Simulation summary

Q: What does harmonic transition-state theory on rev-vdW-DF2 give for the reaction Rh(acac)(CO)2* → Rh(CH3C(O)CHC(CH2)O)(CO)2* + H* on Rh(111) precovered with 5.1 H per nm² (1.57 nm² cell, acac: acetylacetonate) (remark: this method missed its lab check on clean surfaces' barriers; may be too fast, as any rise to the separated fragments isn't counted)?
A: The log10(k_f/s⁻¹) at 200 °C is 10.0, the log10(k_f/s⁻¹) at 300 °C is 10.4, the log10(k_f/s⁻¹) at 400 °C is 10.6 and the log₁₀ of the reaction probability per gas-surface collision at 300 °C, without blocking by the layer is 0.0.

Task: estimate the HSE06 result for H on Se's site in GeAsSe (space group Pnna) (with the pure elements as reservoirs) (remark: not checked against measurements).
Answer: defect formation energy at mid-gap 1.93 eV, most stable charge state with the Fermi level at midgap 0.00 e, formation energy at the VBM for charge state +1 0.82 eV, formation energy at the VBM for charge state 0 1.93 eV and formation energy at the VBM for charge state -1 3.24 eV

Task: estimate the DD-RSH-CAM result for Y at the Al position in zinc-blende AlP (remark: not converged with the cell's size; a charge may not be stable).
Answer: emission FWHM at 300 K for electron capture in charge state +1 0.38 eV

Q: What does harmonic transition-state theory on r²SCAN+rVV10//rev-vdW-DF2 give for the reaction SiIN(CH3)2* → N(CH3)2* + SiI* on Si-terminated TaSi2(10-12) (remark: the same calculation in rev-vdW-DF2 missed its lab check on barriers)?
A: The log10(k_f/s⁻¹) at 200 °C is 9.1, the log10(k_f/s⁻¹) at 300 °C is 9.9, the log10(k_f/s⁻¹) at 400 °C is 10.4 and the log₁₀(k_−1/s⁻¹), reverse step, per site with θ = 1 for each reacting adsorbate, T = 300 °C is 7.4.

Task: estimate the PBE0-D3(BJ)//ωB97X-D3(BJ) result for the splitting of a free POCl₃ molecule into neutral POCl₂ and Cl fragments (remark: not checked against measurements).
Answer: dissociation energy at 0 K 3.62 eV

Task: estimate the optB88-vdW//rev-vdW-DF2 result for CH3CH2CHC adsorbed on Al/Rh-terminated RhAl(110) (remark: the same calculation in rev-vdW-DF2 missed its lab check).
Answer: formation energy relative to CH₄(g) and H₂(g) 3.58 eV

Q: What does r²SCAN+rVV10 give for a parallel WSe₂ bilayer at 50% of the in-plane displacement from AbA BcB to AbA CaC (under a normal load of 2 GPa, stacking sequence read from the bottom, uppercase = anion) (remark: not checked against measurements)?
A: The enthalpy relative to AbA BcB stacking is 26.31 meV per unit cell and the interlayer separation measured between the facing planes of atoms is 3.155 Å.

Q: What does r²SCAN+rVV10 give for an I atom (bonded to 3 Ru of the surface; one of 3 alike) of reacted TiI4 (split into ITi (on O and Ru) and 3 × I (on Ru)) on Ru(0001) with one hcp-bound O atom per four top-layer Ru atoms (2×2 periodicity) (at a coverage of 0.99/nm²) (remark: other products may be lower)?
A: The min. I-Ru bond length (to surface) is 2.68 Å, the longest I–Ru bond length to the surface is 2.80 Å and the vertical distance above the highest heavy atom of the adsorbate-free surface is 1.1 Å.

Q: What does HSE06+rVV10 on r²SCAN+rVV10 geometries give for single molybdenum adatom on suspended monolayer PtSe₂ (1T polytype) without defects (remark: not checked against measurements)?
A: The through-plane migration barrier across the sheet from the deepest site is 2.07 eV.

Task: estimate the PBEsol result for monoclinic Hf₀.₅Zr₀.₅O₂ of space group P21/c doped with Al (12.5% of cation sites) and Ti (6.25% of cation sites), compensated by vacancies on 3.12% of O sites (zero pressure, one Hf₁₃Zr₁₃Al₄Ti₂O₆₂ SQS) (remark: not checked against measurements).
Answer: smallest pseudocubic lattice constant 5.067 Å, intermediate edge length of the pseudocubic cell 5.102 Å and longest cell edge in the pseudocubic setting 5.260 Å

Q: What does LDA on rescaled PBEsol geometries give for TiN(221) (space group Fm3̄m) (unreconstructed vicinal with (111) terraces ending in N, minimum-energy edge termination in PBEsol with chemical potentials halfway between their limits, least coordinated site 3-coordinate N, 0.67 N missing per repeat compared with bulk and terraces) (remark: not checked against measurements)?
A: The γ_surf (chemical potentials midway between the pure elements' limits) is 3.7 J/m2.

Q: What does HSE06 give for Hf₀.₅Zr₀.₅O₂:Ba,Ta (6.25 and 12.5 cat%, respectively) in the monoclinic P21/c phase (zero pressure, one Hf₁₃Zr₁₃Ta₄Ba₂O₆₄ SQS) (remark: the monoclinic phase is strongly distorted)?
A: The tr(ε^S)/3 (static, relative) is 21.1, the smallest principal component of the clamped static dielectric tensor is 16.9, the intermediate principal static dielectric constant at constant strain is 21.9 and the largest principal low-frequency dielectric constant, clamped (fixed strain) is 24.6.

Task: estimate the r²SCAN+rVV10//rev-vdW-DF2 result for CCHCHCHC(a) → CHCHC(a) + CHC(a) at the Si-terminated NiSi₂(111) surface (remark: not checked against measurements; the surface itself rearranges).
Answer: reaction energy relative to isolated adsorbed species, without coadsorbate interactions 0.29 eV

Q: What does ωB97M(2)//PBE0-D3(BJ) give for the gas-phase reaction YH3 → YH2 + H (remark: not checked against measurements)?
A: The bond dissociation enthalpy (BDE) at 298 K is 295.2 kJ mol⁻¹.

Task: estimate the transition-state theory on r²SCAN+rVV10 result for the reaction O-[C3H9Si]* + HfCl4 → O-HfCl3* + [C3H9Si]Cl at a full inhibitor layer of (dimethylamino)trimethylsilane (bound by SiMe3(NMe2) + H* → SiC3H9* + C2H7N; 2.8 per nm²), less one molecule per cell, on OH-covered Cu₂O(100) (5.6 bridging OH per nm²), a model for native Cu oxide (1.43 nm² surface unit cell, gas-phase pressure of 10 Pa) (remark: not checked against measurements; with estimated vibrations).
Answer: log10 of the pre-exponential factor for the reaction from the adsorbed state in s⁻¹ at 250 °C 13.1 and log10 of the surface reaction rate constant relative to the adsorbed state, k in s⁻¹, T = 250 °C -6.8

Q: What does DD-PBE0 give for an O vacancy in amorphous In-Ga-Zn oxide (In:Ga:Zn = 5:1:6) (162-atom sample no. 6, Fermi level at the conduction band minimum, against ½O2) (remark: a learned potential made the glass; not checked against measurements)?
A: The min. E_f over sites (charge state +2) is 2.81 eV and the min. E_f over sites (charge state 0) is 2.47 eV.

Q: What does r2SCAN give for the Ge–vacancy pair moving on the Al sublattice in AlN (path: the lowest for long-range travel within one plane, charge -2) (remark: a rival form or path lies close; not checked against measurements)?
A: The minimum eigenvalue of ΔP_ij = P_ij(saddle) − ⟨P_ij(ground state)⟩, averaged over orientations, P being the elastic dipole tensor (positive for expansion) is -12.4 eV, the intermediate principal value of the saddle-point elastic dipole tensor relative to the orientation-averaged ground state (positive = expansive) is 0.2 eV and the maximum eigenvalue of the elastic dipole difference P_saddle − ⟨P_gs⟩, with ⟨ ⟩ the average over orientations (positive = expansive) is 6.1 eV.

Task: estimate the r2SCAN result for a Zn atom (neighbours O at 1.98, 2.02, 2.07, 2.09 and 2.26 Å; nearest metal Zn at 2.87 Å; 4.93 Å from the defect) at an O vacancy (charge +1; the missing O was bonded to 1 In and 2 Ga; nearest metals In at 1.4 Å, Ga at 1.8 Å, Ga at 3.2 Å, Ga at 3.3 Å and Ga at 3.4 Å) in amorphous mixed oxide of indium, gallium and zinc in the atomic proportions 1:4:1 (remark: a learned potential made the glass; this form is never the stable one in HSE06).
Answer: N_s↑ − N_s↓ in the atom's PAW sphere 0.003 electrons, p-projected spin density integrated over the atomic PAW sphere 0.003 electrons and d spin density integrated over the atom's PAW sphere 0.002 electrons

Task: estimate the PBE0-D3(BJ) on r²SCAN+rVV10 geometries result for the reaction Si-O + HF → Si-F + H-O of one molecule with one Si-O bond in porous OSG (SiCOH) network of composition Si₂₇C₁₈O₄₅H₅₄ with three Si atoms for every two methyl groups (for one representative 1.62 Å Si–O bond, attacked Si coordinated by 3 O and 1 C, leaving O by 2 Si, Si–O–Si angle 141°) (remark: the same calculation in r2SCAN+rVV10 missed its lab check on reaction energies; the glass is a bond-switching model).
Answer: product-state energy with the free molecule plus empty glass as the zero of energy (negative = more stable) -0.08 eV

Q: What does PBEsol ΔSCF on r²SCAN+rVV10 geometries give for a surface O atom (bonded to 6 Mg; 2.2 Å below the surface's top heavy atom; one of 12 alike) of fluorinated MgO(111), with 13.1 bridging F per nm² (remark: its lab check passed, but had no case like this)?
A: The O 1s binding energy (referenced to the vacuum level, calibrated to one measured line) is 536.72 eV.

Q: What does rev-vdW-DF2 give for Ir(CH₂CCH₂)(CO)₃ adspecies on the Si-terminated (011) surface of IrSi (cell axes b < a < c) (remark: this method missed its lab check)?
A: The E_form using solid Ir and CH₄, H₂O and H₂ gases as references is 6.78 eV.

Task: estimate the rev-vdW-DF2 result for CHC-covered Si-terminated ZrSi₂(021) (c < a < b setting) (supercell area of 0.92 nm²) (remark: the surface itself rearranges).
Answer: work function at a coverage of 9.8 per nm² 3.37 eV, Δq_Bader per adsorbate (mean, negative for electron gain) at 9.8 nm⁻² -1.98 e, work function at a coverage of 12.0 per nm² 3.59 eV and Δq_Bader per adsorbate (mean, negative for electron gain) at 12.0 nm⁻² -1.67 e

Q: What does r²SCAN+rVV10 give for C on Sn's site in free-standing monolayer 1T-SnS2 (remark: such values missed their lab check)?
A: The (2+/0) defect level above the top of the valence band is 0.37 eV, the (2+/0) defect level below the bottom of the conduction band is 1.58 eV and the (+2/0) charge transition level relative to the vacuum level is -6.74 eV.

Q: What does HSE06 give for Re on Ga's site in ZnInGaO4 (space group R3m) (remark: a further charge may be stable)?
A: The maximum stable charge state is 4 e and the lowest stable net charge is 0.00 e.